Calculated properties

We ran OFR2 on Au2CuVTe4 [P-42m] and found that its directionally averaged hole effective mass (harmonic mean) is 0.308 m₀.

We ran DFT-PBEsol on monoclinic Na2LiSe3 [No. 8] and found that its directionally averaged hole effective mass (harmonic mean) is 1.071 m₀, its Voigt–Reuss–Hill shear modulus is 7.41 GPa, its Hill-averaged Young's modulus is 19.71 GPa, its Voigt-Reuss-Hill Poisson ratio ν_VRH is 0.329 and its longitudinal acoustic velocity (polycrystalline average) is 2.983 km/s.

We ran r2SCAN+D3(BJ) on trigonal Be2HgZnTe4 [No. 156] and found that its directionally averaged hole effective mass (harmonic mean) is 0.317 m₀.

When orthorhombic BaSrMgAs2 [No. 36] is calculated with TASK, the directionally averaged hole effective mass (harmonic mean) is 0.651 m₀.

When trigonal Hf2Se3S [No. 164] is calculated with r2SCAN+D3(BJ), the directionally averaged hole effective mass (harmonic mean) is 0.346 m₀, the highest Γ-point phonon frequency of the simulation cell is 292.3 1/cm and the ΔH_mix relative to HfS2 (P-3m1) and HfSe2 (P-3m1) is 3.049 meV/atom.

When monoclinic Sc2AsPSe8 [No. 5] is calculated with HSE06+D3(BJ) (remark: doubtful), the directionally averaged hole effective mass (harmonic mean) is 0.558 m₀.

We ran DFT-PBEsol on trigonal KNaZn2As2 [No. 164] and found that its directionally averaged hole effective mass (harmonic mean) is 0.087 m₀, its Voigt–Reuss–Hill shear modulus is 25.66 GPa, its Hill-averaged Young's modulus is 62.72 GPa, its single-crystal elastic constant C11 is 120.5 GPa and its single-crystal elastic constant C12 is 37.81 GPa.

We ran PBEsol+SOC on trigonal SrCuO6I [No. 149] (remark: doubtful) and found that its directionally averaged hole effective mass (harmonic mean) is 3.869 m₀.

We ran HLE17 on rhombohedral Pb3GeS3Se [No. 160] (remark: doubtful) and found that its directionally averaged hole effective mass (harmonic mean) is 0.223 m₀.

We ran DFT (LDA) on rhombohedral Zn2TiGeO6 [No. 146] and found that its directionally averaged hole effective mass (harmonic mean) is 2.612 m₀.

We ran DFT-PBEsol on hexagonal Zn2WMoN4 [No. 187] (remark: doubtful: the gap is so narrow that the bands may be inverted) and found that its directionally averaged hole effective mass (harmonic mean) is 0.734 m₀.

When Al3As2Sb [P3m1] is calculated with DFT-r2SCAN, the directionally averaged hole effective mass (harmonic mean) is 0.257 m₀.